DFT results

crystal  symmetry  method  result
rhombohedral BeBiO3  R3, no. 146  r²SCAN  E_f -1.45 eV atom⁻¹
cubic TiRuNiAl  F-43m, no. 216  r²SCAN  a 5.959 Å; density 7.366 g cm⁻³; avg. NN distance r_NN 2.580 Å
LiSbO2  C2/c  GGA-PBEsol  E_f -1.62 eV atom⁻¹
tetragonal Sr2Ag2MgO2Se2  I4/mmm, no. 139  GGA-PBEsol  bulk modulus B_0 74 GPa